Computed values

We ran r2SCAN+U on neutral Va_Cr in CrF₃ (chromium fluoride) (R3̄c) (chromium chemical potential at its upper limit) and found that its ΔM_tot is 0.0 μB.